Simulation summary

Formula; Space group; System; Functional; Remark; Result
Ru7IrSi8; Fmmm; neutral Ru vacancy (site 3 of 3), 32-atom cell; r2SCAN+SOC; doubtful; density of states within about 0.4 eV of the Fermi energy 0.170 states/eV per atom
KSnFBr2; P21/m; atomically thin sheet, 1L; HSE12s; -; computed E_gap 3.97 eV
Ta2VRu5; Pbam; neutral Ta on the vanadium site (Ta_{V}), 32 atoms/cell; BEEF-vdW; -; density of states within about 0.4 eV of the Fermi energy 0.559 states/eV per atom
NbMo; -; film, in (110) orientation,, roughly 9 angstroms thick; PBEsol; -; computed E_gap 0.00 eV